Simulation summary

trigonal Co<sub>2</sub>In<sub>3</sub> (space group #164) was studied in r²SCAN (remark: doubtful: two programs disagree under PBEsol), where its spin polarisation near the Fermi level equals -56.19 %.
The (10-11) surface of YNi6Ge6 (space group P6/mmm) (3.8 Å film) was studied in r²SCAN, where its E<sub>vac</sub> − E<sub>F</sub> equals 4.51 eV.
A neutral Mg-on-Sr antisite (next to 8 Mg, 5 Sr and 1 Y) in Sr3Mg4Y (space group P4/mmm) (32-atom cell, from the pure elements) was studied in GGA-PBEsol, where its defect formation enthalpy ΔH<sub>f</sub> equals 0.36 eV.
a (110)-oriented tetragonal Pt<sub>4</sub>Ni surface (space group #87) (12.9 Å film) was studied in r²SCAN, where its E<sub>vac</sub> − E<sub>F</sub> equals 5.32 eV.
A Mn dopant on a Ti site in rhombohedral Ti<sub>2</sub>Co<sub>3</sub>Ni (space group #166) (1 in 8) was studied in r²SCAN (remark: doubtful: the cells may be in different spin or electronic states, so their differences needn't come from the stated change), where its length of lattice vector a equals 4.653 Å, its length of lattice vector c equals 11.90 Å, its average distance from the dopant site to its 16 nearest neighbors equals 2.790 Å and its volumetric strain based on volume per atom equals 3.757 %.
Within GGA-PBEsol, a (100)-oriented tetragonal CaRhGa<sub>3</sub> surface (space group #107) (8.4 Å film) is found to have a surface formation energy of 1.04 J/m^2.
A sheet of MgI2 (space group P3m1) (2 layers) was studied in HSEsol, where its electron affinity χ equals 2.61 eV.
Within HSE, a (010)-oriented orthorhombic-I hafnium(IV) oxide surface (space group #61) (5.0 Å film) is found to have an electron affinity χ of 2.81 eV. In the lab, HfO2 (phase not stated) shows an electron affinity of 2.7 eV.
a (10-10)-oriented hexagonal HfPtGe surface (space group #189) (17.4 Å film) was studied in HISS, where its theoretical bandgap equals 0.00 eV.
a (101)-oriented tetragonal Zr<sub>3</sub>NbPd<sub>2</sub> surface (space group #123) (12.7 Å film) was studied in GGA-PBEsol, where its electronic DOS in a window of about ±0.2 eV centered on the Fermi energy equals 1.159 states/eV per atom.
Within r²SCAN, a neutral missing Zn atom (next to 4 Se) in tetragonal ordered Cd<sub>0.2</sub>Zn<sub>0.8</sub>S<sub>0.2</sub>Se<sub>0.8</sub> (space group #119) (30-atom cell) is found to have a mean outward displacement of first-shell atoms from the defect site of -0.113 Å and a largest displacement of a host atom of 0.144 Å.
Within HSE03, a (100)-oriented tetragonal ordered In<sub>0.8</sub>Ga<sub>0.2</sub>P surface (space group #82) (9.1 Å film) is found to have a theoretical bandgap of 1.50 eV. When bulk In0.8Ga0.2P (alloy, F-43m) is measured, the band gap is 1.54 eV (single crystal, 300 K, direct, absorption).